DFT (LDA) gives intermetallic TiGa7 in Fm-3m a density of states within about 0.2 eV of the Fermi level of 0.540 states/eV per atom.
rev-vdW-DF2 predicts that HNiS2 in Pmn21 has a density of states within about 0.2 eV of the Fermi level of 0.268 states/eV per atom.
AM05 gives ZrPd2In in P4/mmm a density of states within about 0.2 eV of the Fermi level of 0.605 states/eV per atom and a mean Fermi velocity of 3.702 10⁵ m/s.
DFT (r2SCAN) gives Lu2O2Sb in I4/mmm a density of states within about 0.2 eV of the Fermi level of 0.117 states/eV per atom.